{"formula": "near-interface Si dangling bond with three O back-bonds at SiO2/Si(001)", "case": "3.1 Å into the amorphous SiO2 from interface 1, total charge 0, reaction: Si• + H2 → Si-H + H", "xc": "HISS", "remark": "one path at one site in one model; the products have a lower arrangement; the same calculation in HSE06 missed its lab check", "energy of the final state relative to the neutral dangling bond alone and H2 in the gas [eV]": 0.18}
{"formula": "near-interface Si dangling bond with three N back-bonds at Si3N4 on both polar faces of Al0.25Ga0.75N", "case": "1.0 Å into the amorphous Si3N4 from interface 2, the N face, (000-1), of Al0.25Ga0.75N against Si3N4, total charge 0, reaction: Si• + H2 → Si-H + H", "xc": "r2SCAN", "remark": "one path at one site in one model; the products have a lower arrangement; not checked against measurements", "energy of the final state relative to the neutral dangling bond alone and H2 in the gas [eV]": 0.56}
{"formula": "Si3≡C• dangling bond near the Al2O3/4H-SiC(0001) interface", "case": "1.0 Å into the 4H-SiC from interface 2, the C face, (000-1), of 4H-SiC against Al2O3, total charge 0, reaction: among the atoms of C• + H2, a step that breaks C-H and Al-H and forms C-H, Al-H and Al-H", "xc": "r²SCAN+rVV10", "remark": "one path at one site in one model; an end point may not be fully relaxed; the same calculation in HSE06 missed its lab check", "energy of the final state relative to the neutral dangling bond alone and H2 in the gas [eV]": 0.65, "reaction energy from separated reactants to separated products [eV]": 0.47}
{"formula": "Ga DB backed by three N atoms near the GaN(1-100)/SiO2 interface", "case": "0.7 Å into the GaN from interface 1, total charge 0, reaction: Ga• + H2 → Ga-H + H", "xc": "HISS", "remark": "one path at one site in one model; the end was held apart, and is no minimum; not checked against measurements", "energy of the final state relative to the neutral dangling bond alone and H2 in the gas [eV]": 1.32}
{"formula": "a C dangling bond (backed by three Si) near the interface of SiO2 on the polar faces of 4H-SiC", "case": "0.8 Å into the 4H-SiC from interface 2, the C face, (000-1), of 4H-SiC against SiO2, total charge 0, reaction: C• + H2 → C-H + H", "xc": "r2SCAN", "remark": "one path at one site in one model; the products have a lower arrangement; the same calculation in HSE06 missed its lab check", "energy of the final state relative to the neutral dangling bond alone and H2 in the gas [eV]": 0.52}
{"formula": "Si2=N• dangling bond near the Si3N4/Si(001) interface", "case": "3.3 Å into the amorphous Si3N4 from interface 1, total charge 0, reaction: N• + H2 → N-H + H", "xc": "LC-ωPBE", "remark": "one path at one site in one model; the bonds that change differ from those named; an end point may not be fully relaxed; the path dips below its end; not checked against measurements", "energy of the final state relative to the neutral dangling bond alone and H2 in the gas [eV]": 0.04}
{"formula": "SiO2 on Si0.75Ge0.25(110) pseudomorphic to Si", "case": "Si dangling bond (backed by three Si, a centre of the Pb family) near the interface, 0.9 Å into the Si0.75Ge0.25 from interface 1, total charge 0, reaction: Si• + H2 → Si-H + H", "xc": "LC-ωPBE", "remark": "one path at one site in one model; the released atom ends up bonded, not free; the products have a lower arrangement; the same calculation in HSE06 missed its lab check", "energy of the final state relative to the neutral dangling bond alone and H2 in the gas [eV]": 0.41}
{"formula": "HfO2/SiO2 on a Si(110) substrate", "case": "Si dangling bond (backed by three Si, a centre of the Pb family) near the interface, 0.7 Å into the Si from interface 1, the upper (110) face of Si against SiO2, total charge 0, reaction: Si• + H2 → Si-H + H", "xc": "r2SCAN", "remark": "one path at one site in one model; the end was held apart, and is no minimum; the same calculation in HSE06 missed its lab check", "energy of the final state relative to the neutral dangling bond alone and H2 in the gas [eV]": 1.20}
{"formula": "a Si dangling bond (backed by three N) near the interface of Si3N4 on the polar faces of GaN", "case": "1.0 Å into the amorphous Si3N4 from interface 2, the N face, (000-1), of GaN against Si3N4, total charge 0, reaction: Si• + H2 → Si-H + H", "xc": "HSE06", "remark": "one path at one site in one model; the products have a lower arrangement; not checked against measurements", "energy of the final state relative to the neutral dangling bond alone and H2 in the gas [eV]": 0.64}
{"formula": "Ga DB backed by three N atoms near the GaN(0001)/Al2SiO5 interface", "case": "0.9 Å into the GaN from interface 1, the Ga face, (0001), of GaN against Al2SiO5, total charge 0, reaction: Ga• + H2 → Ga-H + H", "xc": "RPBE", "remark": "one path at one site in one model; the end was held apart, and is no minimum; the released atom ends up bonded, not free; not checked against measurements", "energy of the final state relative to the neutral dangling bond alone and H2 in the gas [eV]": 1.95}